First-principles data

1. ScHfIrPd [F-43m]: MVS density of states N(E) averaged over approximately EF ± 0.2 eV 0.558 states/eV per atom, average vF 5.086 10⁵ m/s